First-principles data

formula, space group, case, theory, remark, result
TaWMoP3, No. 25, "neutral missing Ta atom (site 2 of 2), 48-atom cell, from the pure elements", DFT-HSE06, doubtful: it includes the strain energy of another functional's geometry, formation enthalpy 3.62 eV
Ti6N, P-31m, "neutral N vacancy, 28-atom cell, N-rich", SG4, doubtful: it includes the strain energy of another functional's geometry, formation enthalpy 4.20 eV
Tl2HgSiTe4, No. 121, "neutral interstitial H atom, 32-atom cell, from the pure elements", vdW-DF-cx, doubtful: it includes the strain energy of another functional's geometry, formation enthalpy 0.74 eV
Pd3AgCu2, No. 164, "neutral missing Pd atom (next to 3 Ag, 3 Cu and 6 Pd), 54-atom cell, from the pure elements", DFT-r2SCAN, -, formation enthalpy 1.56 eV
Mg3ZnN, No. 221, -, DFT-r2SCAN, -, formation enthalpy -0.38 eV atom⁻¹
Hf3CoGe2 (001) surface, No. 62, 5.1 Å film, DFT-HSE06, -, electron work function 4.11 eV
Mn4Fe2PtNi3, No. 99, -, PBEsol+DMFT, -, largest persistent d-electron local moment in the paramagnet 3.410 Bohr magnetons; largest instantaneous d-shell magnetic moment 3.593 Bohr magnetons
YAgS2 (110) surface, No. 12, 11.5 Å film, DFT-HSE06, -, specific surface energy 0.60 J m⁻²
ordered Sn1.5GeSi0.5N4, No. 160, -, HSEsol, -, calculated largest energy gap near the Fermi level 1.927 eV; calculated HOMO-LUMO energy gap ΔEHL 1.927 eV
TaCo2Ni, -, "(0001)-cut slab, about 12 Å thick (on the ordered crystal's own axes)", DFT-PBEsol, -, magnetic moment 0.27 μB per atom
Mg3SeTe2, No. 9, -, PET-MAD-S 1.6 (machine-learned potential), -, formation enthalpy -1.20 eV atom⁻¹
BaMoSbO6 (11-20) surface, No. 149, 5.4 Å film, r²SCAN+D3(BJ)-ATM, -, electron work function 5.27 eV